DFT results

rev-vdW-DF2 gives SiClCH3 adsorbed on Co/Si-terminated CoSi(100) a shortest bond from adsorbate Si to surface Co of 2.29 Å, a shortest bond from adsorbate Si to surface Si of 2.61 Å, a shortest bond from adsorbate Cl to surface Co of 2.41 Å, a C-H bond length within the adsorbate of 1.10 Å, a C-Si bond length within the adsorbate of 1.89 Å and a Si-Cl bond length within the adsorbate of 2.27 Å.